| compound | symmetry | system | theory | substitution energy E_sub [eV] |
|---|---|---|---|---|
| trigonal Al5BN3As3 | P3m1 | silicon-on-arsenic substitution (Si_{As}) (site 3 of 3), 1 in 12 | r2SCAN meta-GGA | 1.2 |